DFT results

Zn$_{0.375}$Cd$_{0.625}$Se/Zn$_{0.375}$Cd$_{0.625}$Se$_{0.9375}$Te$_{0.0625}$ interface (substrate: InP(001)) by HSE06 + spin-orbit coupling -> electron barrier from Zn$_{0.375}$Cd$_{0.625}$Se into Zn$_{0.375}$Cd$_{0.625}$Se$_{0.9375}$Te$_{0.0625}$ 0.0141 eV, hole barrier from Zn$_{0.375}$Cd$_{0.625}$Se into Zn$_{0.375}$Cd$_{0.625}$Se$_{0.9375}$Te$_{0.0625}$ -0.109 eV, calculated bandgap of Zn$_{0.375}$Cd$_{0.625}$Se 1.62 eV, calculated bandgap of Zn$_{0.375}$Cd$_{0.625}$Se$_{0.9375}$Te$_{0.0625}$ 1.52 eV
Fm-3m Th(111) on Pm-3m ThTe(110), fit 2 by r2SCAN+rVV10 -> ideal work of separation (W$_{sep}$) 1.87 J/m², minimum atom–atom distance between film and substrate 3.31 Å, contact potential 1.01 eV
Nd$_2$O$_2$Se (01$\bar{1}$1)/Sb$_2$S$_3$ (101), coincidence cell 2 by r2SCAN+rVV10 with HSE06 band edges (remark: 4f levels left out) -> hole barrier from Nd$_2$O$_2$Se into Sb$_2$S$_3$ 0.510 eV, electron barrier from Sb$_2$S$_3$ into Nd$_2$O$_2$Se 1.71 eV
NSb$_3$Sn$_2$Zn$_2$ (C2) by r²SCAN -> modulus of rigidity (G) 29 GPa, elastic modulus (E) 74 GPa
lanthanum bismuthide (Fm$\bar{3}$m) by r2SCAN+rVV10 -> magnetic moment 0.0 Bohr magnetons per atom
CoSi (100)/BaHBr (001) junction by r2SCAN+rVV10 (remark: this method failed a lab check: work of separation) -> ideal work of separation (W$_{sep}$) 0.706 J/m²
R-3m NaTmS2(0001) on I-42d CuGaSe2(101) by r2SCAN+rVV10 -> ideal work of separation (W$_{sep}$) 0.261 J/m², minimum atom–atom distance between film and substrate 2.90 Å, interfacial dipole -0.838 eV
GaInO$_3$ II by r²SCAN -> ΔE$_f$ -2.0 eV atom⁻¹